First-principles data

Within HSE06+D3, Tl2GeBr6 (Fm-3m) is found to have a net spin moment of 0.0 Bohr magnetons per atom.

Within DFT-PBEsol, Mg2CrH8 (I-42m) is found to have a net spin moment of 0.0 Bohr magnetons per atom.

LiNi3Fe2O8 (R-3m) was studied in DFT-r2SCAN, where its net spin moment equals 0.0 Bohr magnetons per atom.

Mn6FeAlSi2 (Cmcm) was studied in DFT-r2SCAN, where its net spin moment equals 0.0 Bohr magnetons per atom.

Within r²SCAN+rVV10, LiCdAlP2 (P-4m2) is found to have a net spin moment of 0.0 Bohr magnetons per atom.

Within r²SCAN+rVV10, Na3La3Mo20S46 (P1) is found to have a net spin moment of 0.0 Bohr magnetons per atom.

Th6PaRu3 (P63mc) was studied in DFT (LDA), where its net spin moment equals 0.0 Bohr magnetons per atom.

Within r²SCAN+U, KLiNi2O4 (P21/c) is found to have a net spin moment of 0.0 Bohr magnetons per atom.

Within optB86b-vdW, (H3O)Cl·H2O (P1) is found to have a net spin moment of 0.0 Bohr magnetons per atom.

post-aragonite CaCO3 (Pmmn) was studied in r²SCAN+rVV10, where its net spin moment equals 0.0 Bohr magnetons per atom.

PbI2 (P1) was studied in DFT-PBE, where its net spin moment equals 0.0 Bohr magnetons per atom.

Within DFT-PBE, LiTiS2 (Fd-3m) is found to have a net spin moment of 0.1 Bohr magnetons per atom.

PbHgO2F2 (Fdd2) was studied in DFT-r2SCAN, where its net spin moment equals 0.0 Bohr magnetons per atom.

CoB (R-3m) was studied in DFT-r2SCAN, where its net spin moment equals 0.0 Bohr magnetons per atom.

Zr2Ta6C7 (Fm-3m) was studied in DFT-r2SCAN, where its net spin moment equals 0.0 Bohr magnetons per atom.

RbNa2P (Pmmn) was studied in r²SCAN+rVV10, where its net spin moment equals 0.0 Bohr magnetons per atom.

PbFe2F6 (C2/c) was studied in r²SCAN+U, where its net spin moment equals 0.9 Bohr magnetons per atom.

Cu2Be7Te8 (Pm) was studied in DFT-r2SCAN, where its net spin moment equals 0.0 Bohr magnetons per atom.

Within DFT-PBEsol, Th5Pt2In4 (Pbam) is found to have a net spin moment of 0.0 Bohr magnetons per atom.

LaCe3N (Pm-3m) was studied in DFT-PBE, where its net spin moment equals 0.0 Bohr magnetons per atom.

Within DFT-r2SCAN, Mg3B2N4 (Ibam) is found to have a net spin moment of 0.0 Bohr magnetons per atom.

Within DFT-r2SCAN, TaV2B6 (P6/mmm) is found to have a net spin moment of 0.0 Bohr magnetons per atom.

Within DFT (LDA), BaZnAl (Pnma) is found to have a net spin moment of 0.0 Bohr magnetons per atom.

Within r²SCAN+U, Ni5Mn2O8 (Immm) is found to have a net spin moment of 0.4 Bohr magnetons per atom.